Ca3Zn (Cmcm): calculated and measured properties

Density
- calculated, PBEsol: 2.35 g/cm³
- calculated, r2SCAN: 2.24 g/cm³
- lab: 2.2 g/cm³ (Re3B type, X-ray density, X-ray diffraction)